IrO(acac)* → IrO* + acac* on Ir(211) (acac: acetylacetonate) was studied in rev-vdW-DF2 (remark: this method puts whole depositions too far uphill), where its reaction energy (each species adsorbed separately) equals -0.66 eV.
Within RPBE//rev-vdW-DF2, the reaction H2* → 2 H* on Ru(0001) precovered with 2.0 tmm per nm² (1.02 nm² cell, tmm: trimethylenemethane) (remark: not checked against measurements) is found to have a reaction energy (each species adsorbed separately) of -0.73 eV.
The etch step (*O)2ZrF2 + HF(g) + H2O(g) → (*O)ZrF3···*OH + H2O(g) (HF adding across the Zr-O back bond, with H2O as the proton's relay; once the site has reacted with 1 HF; Zr in place of the reacting Si atom; the site also has a dative bond to *OH) on α-cristobalite SiO$_{2}$(101) surface with 4.9 single silanols/nm² (computational cell spanning 1.63 nm² in the surface plane) was studied in HSE06-D3(BJ)//r²SCAN+rVV10 (remark: not checked against measurements; the product is barely a minimum), where its reaction energy (from the separated reactants to the adsorbed products, before desorption) equals -1.48 eV and its desorption energy of the gaseous product equals 0.84 eV.
Within r²SCAN+rVV10, the reaction [C2H5O]* + Mo(NtBu)2(NMe2)2 → NMe2* + [C2H5O]Mo(NtBu)2(NMe2) (Mo(NtBu)2(NMe2)2 = bis(tert-butylimido)bis(dimethylamido)molybdenum) at a full inhibitor layer of ethanol (bound by EtOH + OH* → C2H5O* + H2O; 5.4 per nm²) on amorphous Al2O3 with 7.2 OH per nm² (1.11 nm² cell) (remark: not checked against measurements; one patch of a glass that a learned potential made; the slab has a lower form) is found to have a reaction energy (from the separated reactants to the separated products) of 1.37 eV.
The reaction Cl* + Si2H6 → SiH3* + SiH3Cl on Si(100)-(2×1) with Cl-Si-Si-Cl surface dimers (one Cl per dimer atom) (cell footprint 1.18 nm²) was studied in ωB97M-V//r²SCAN+rVV10 (remark: not checked against measurements), where its reaction energy (from the separated reactants to the separated products) equals -0.37 eV.
Within r²SCAN+rVV10//rev-vdW-DF2, the reaction Al(N(CH3)2)* + H* → Al* + HN(CH3)2* on Al-terminated RuAl(100) (remark: this method puts whole depositions too far uphill) is found to have a reaction energy (each species adsorbed separately) of 0.42 eV.
the reaction N2H4* → NH2NH* + H* on Rh(111) precovered with 7.9 NH per nm² (1.01 nm² cell) was studied in r²SCAN+rVV10//rev-vdW-DF2 (remark: not checked against measurements; the layer rearranges into a higher form than its reference, and a lower one may exist; the slab's lower magnetic state isn't used), where its reaction energy (each species adsorbed separately) equals 0.62 eV.
the bond scission of adsorbed WOCl$_{3}$ that gives WOCl$_{2}$* and Cl* on tungsten (110) was studied in r²SCAN+rVV10//rev-vdW-DF2 (remark: this method puts whole depositions too far uphill), where its reaction energy (each species adsorbed separately) equals -0.51 eV.
The reaction H* + H* → H2(g) (recombinative desorption) at the two atoms of one dimer (Ge-H and Ge-H) on otherwise Cl-saturated Ge(001)(2×1) (cell cross-section 2.56 nm² parallel to the surface) was studied in r²SCAN+rVV10 (remark: not checked against measurements), where its reaction energy (to the separated products) equals 1.41 eV, its reaction energy (to the adsorbed products, before desorption) equals 1.31 eV and its desorption energy of the gaseous product equals 0.11 eV.
Within HSE06-D3(BJ)//r²SCAN+rVV10, the reaction [C2H3O2]* + Ru(PhEt)(Et-chd) → [C2H3O2]Ru(PhEt)* + Et-chd (Ru(PhEt)(Et-chd) = (1-ethyl-1,4-cyclohexadiene)(ethylbenzene)ruthenium) at a full inhibitor layer of acetic acid (bound by AcOH + NH2* → C2H3O2* + NH3; 4.3 per nm²) on NH$_{2}$/NH-terminated amorphous Si$_{3}$N$_{4}$ (4.3 NH$_{2}$/nm², 4.3 NH/nm²) (cell footprint 1.16 nm²) (remark: not checked against measurements; its edge-sharing tetrahedra may be unusually reactive; one patch of a glass that a learned potential made; the slab has a lower form) is found to have a reaction energy (from the separated reactants to the separated products) of 1.97 eV.
Within optB88-vdW//rev-vdW-DF2, CH$_{3}$CHC(C)O* + O* -> CH$_{2}$CHC(C)O* + OH* on Mo (321) (remark: not checked against measurements) is found to have a reaction energy (each species adsorbed separately) of 0.07 eV.
Within RPBE//rev-vdW-DF2, CH$_{3}$Cl(ads) → CH$_{3}$(ads) + Cl(ads) on Al$_{3}$Sc(111) with mixed Al/Sc termination (remark: not checked against measurements) is found to have a reaction energy (each species adsorbed separately) of -1.44 eV.
The etch step F2(g) → F (on a further Ge) + F (on the site's own Ge), with none of the surface's bonds parted (the first reaction of F2 near the Ge-Si dimer bond of (*Ge)2(*SiF)GeF) on Si$_{0.5}$Ge$_{0.5}$(100)-(2×1), with one F on each dimer atom (simulation cell with a 1.22 nm² cross-section parallel to the surface) was studied in RPBE//r²SCAN+rVV10 (remark: not checked against measurements; a structure isn't fully relaxed; its electronic state is in doubt; one random arrangement of the alloy), where its reaction energy (from the separated reactants to the product) equals -3.65 eV.
Within RPBE//rev-vdW-DF2, the Al(CH$_{3}$)$_{2}$Cl* + TiCl$_{4}$* ⟶ Al(CH$_{3}$)$_{2}$Cl$_{2}$* + TiCl$_{3}$* step at the Al-terminated γ-TiAl (110) slab (remark: this method puts whole depositions too far uphill; may include the slab's own magnetism) is found to have a reaction energy (each species adsorbed separately) of 0.11 eV.
Within rev-vdW-DF2//r²SCAN+rVV10, the reaction HfCl4 → HfCl3* + Cl* at a full inhibitor layer of methanesulfonic acid (bound by MeSO3H + OH* → CH3SO3* + H2O; 4.2 per nm²), less one molecule per cell, on non-crystalline HfO$_{2}$ with 6.7 surface OH groups per square nanometer (cell footprint 1.19 nm²) (remark: not checked against measurements; one patch of a glass that a learned potential made; other bonds change too; the reference layer relaxed to a lower form) is found to have a reaction energy (from the separated reactants to the adsorbed products) of -0.28 eV.
Within optB88-vdW//rev-vdW-DF2, the reaction Si2Cl6* → SiCl2SiCl3* + Cl* on Si-terminated CoSi2(111) precovered with 2.0 Co(Cp) per nm² (1.49 nm² of surface per periodic cell) (remark: not checked against measurements) is found to have a reaction energy (each species adsorbed separately) of -1.56 eV.